Computed values

1. amorphous InGaZnO4 of low density (5.53 g/cm³), Zn atom (bonded to 4 O; 3.77 Å from the defect) at an O vacancy (charge +2; the missing O was bonded to 3 In; nearest metals In at 2.3 Å, In at 2.4 Å, In at 3.0 Å, Ga at 3.5 Å and In at 3.6 Å): LAK on r²SCAN geometries (remark: such values missed their lab check; a learned potential made the glass; includes a lasting rearrangement of the glass; the sign means little, as η is near 1) quadrupole coupling C_Q of ⁶⁷Zn 24.6 MHz
2. a-In–Ga–Zn–O with cation ratio In:Ga:Zn = 3:1:2, Zn atom (bonded to 4 O at 1.89 to 2.08 Å), undefected host, quenched structure no. 2: r²SCAN with semicore states (remark: such values missed their lab check; a learned potential made the glass) quadrupole coupling C_Q of ⁶⁷Zn -24.3 MHz
3. a-In–Ga–Zn–O with cation ratio In:Ga:Zn = 3:1:1, Zn atom (bonded to 4 O; 2.98 Å from the defect) at an O vacancy holding one H (charge +1; as H on metal; the missing O was bonded to 2 In and 1 Zn; nearest metals In at 1.9 Å, In at 2.2 Å, Zn at 3.0 Å, Ga at 3.2 Å and In at 3.7 Å): DFT-r2SCAN (remark: such values missed their lab check; a learned potential made the glass; includes a lasting rearrangement of the glass) quadrupole coupling C_Q of ⁶⁷Zn -23.8 MHz, field-gradient asymmetry η 0.55
4. a-In–Ga–Zn–O with cation ratio In:Ga:Zn = 1:3:2, Zn atom (bonded to 5 O and 1 H; to 6 O without the defect; 2.04 Å from the defect) at an O vacancy holding two H (charge 0; as two H on metals; the missing O was bonded to 1 Ga and 3 Zn; nearest metals Ga at 1.8 Å, Zn at 2.0 Å, Zn at 2.2 Å, Zn at 2.2 Å and Ga at 3.0 Å): LAK on r²SCAN geometries (remark: such values missed their lab check; a learned potential made the glass) quadrupole coupling C_Q of ⁶⁷Zn 11.9 MHz
5. amorphous In-Ga-Zn oxide (In:Ga:Zn = 4:2:3), Zn atom (bonded to 4 O; 3.48 Å from the defect) at an O vacancy holding two H (charge +2; as one H on metal and a hydroxyl; the missing O was bonded to 3 In and 1 Zn; nearest metals In at 2.0 Å, Zn at 2.1 Å, In at 2.3 Å, In at 2.7 Å and Ga at 3.1 Å): HSE06 on r²SCAN geometries (remark: such values missed their lab check; a learned potential made the glass) quadrupole coupling C_Q of ⁶⁷Zn 24.8 MHz
6. a-In–Ga–Zn–O with cation ratio In:Ga:Zn = 1:1:4, Zn atom (bonded to 4 O; 3.75 Å from the defect) at interstitial H (charge +1; as a hydroxyl; nearest metals Ga at 2.4 Å, Zn at 2.6 Å, In at 2.6 Å, Ga at 3.1 Å and Ga at 3.5 Å): DFT-r2SCAN (remark: such values missed their lab check; a learned potential made the glass) quadrupole coupling C_Q of ⁶⁷Zn -19.8 MHz, field-gradient asymmetry η 0.34
7. amorphous In-Ga-Zn oxide (In:Ga:Zn = 1:1:2), Zn atom (bonded to 4 O; to 5 O without the defect; 2.32 Å from the defect) at an O vacancy (charge +2; the missing O was bonded to 1 In and 3 Zn; nearest metals In at 2.1 Å, Zn at 2.3 Å, Zn at 2.5 Å, Zn at 2.8 Å and Ga at 3.4 Å): DFT-r2SCAN (remark: such values missed their lab check; a learned potential made the glass) quadrupole coupling C_Q of ⁶⁷Zn 23.6 MHz, field-gradient asymmetry η 0.20
8. amorphous In-Ga-Zn oxide (In:Ga:Zn = 5:1:6), Zn atom (bonded to 4 O at 1.92 to 2.03 Å), defect-free, quenched sample 4: DFT-r2SCAN (remark: such values missed their lab check; a learned potential made the glass) quadrupole coupling C_Q of ⁶⁷Zn 15.9 MHz, field-gradient asymmetry η 0.46
9. amorphous oxide of In and Zn in the atomic ratio 1:1, Zn atom (bonded to 4 O; 2.58 Å from the defect) at an O vacancy holding two H (charge +2; as one H on metal and a hydroxyl; the missing O was bonded to 4 In; nearest metals In at 2.0 Å, In at 2.1 Å, In at 2.4 Å, In at 2.6 Å and In at 3.5 Å): LAK on r²SCAN geometries (remark: such values missed their lab check; a learned potential made the glass) quadrupole coupling C_Q of ⁶⁷Zn -21.7 MHz
10. amorphous oxide of Ga and Zn in the atomic ratio 2:1, Zn atom (bonded to 4 O; 3.62 Å from the defect) at an O vacancy holding one H (charge +1; as H on metal; the missing O was bonded to 2 Ga and 1 Zn; nearest metals Ga at 1.8 Å, Zn at 2.0 Å, Ga at 2.5 Å, Zn at 3.1 Å and Ga at 3.3 Å): DFT-r2SCAN (remark: such values missed their lab check; a learned potential made the glass) quadrupole coupling C_Q of ⁶⁷Zn 26.3 MHz, field-gradient asymmetry η 0.89
11. amorphous oxide of In and Zn in the atomic ratio 1:3, Zn atom (bonded to 5 O; to 4 O without the defect; 3.66 Å from the defect) at an O vacancy (charge 0; the missing O was bonded to 2 In and 2 Zn; nearest metals Zn at 1.5 Å, In at 1.9 Å, In at 2.4 Å, Zn at 2.6 Å and Zn at 3.0 Å): HSE06 on r²SCAN geometries (remark: such values missed their lab check; a learned potential made the glass; it may ionize in a larger cell; includes a lasting rearrangement of the glass) quadrupole coupling C_Q of ⁶⁷Zn -18.4 MHz
12. a-In–Ga–Zn–O with cation ratio In:Ga:Zn = 1:3:6, Zn atom (with a share of the trapped electrons; neighbours O at 1.95, 1.96 and 2.37 Å; nearest metal Zn at 2.58 Å; 3.72 Å from the defect) at an O vacancy holding one H (charge -1; as H on metal; the missing O was bonded to 2 Ga and 2 Zn; nearest metals Ga at 1.8 Å, Ga at 2.2 Å, Zn at 2.4 Å, Zn at 2.6 Å and Zn at 2.9 Å): HSE06 on r²SCAN geometries (remark: such values missed their lab check; a learned potential made the glass; metals trap two of the electrons, and in HSE06 such forms are almost never as stable as charge +1) quadrupole coupling C_Q of ⁶⁷Zn 30.2 MHz, field-gradient asymmetry η 0.28
13. a-In–Ga–Zn–O with cation ratio In:Ga:Zn = 2:2:1, Zn atom (bonded to 4 O at 1.94 to 2.10 Å), undefected host, quenched structure no. 1: DFT-r2SCAN (remark: such values missed their lab check; a learned potential made the glass; the sign means little, as η is near 1) quadrupole coupling C_Q of ⁶⁷Zn -11.9 MHz, field-gradient asymmetry η 0.96